Calculated properties

Calculations on BC2N (P2221) (biaxially strained by -1.6% in the (010) plane) with DFT-PBE yield a strain energy E_s of 9.280 meV/atom and an average in-plane stress (σ_xx + σ_yy)/2 (tensile > 0) of -16.18 GPa.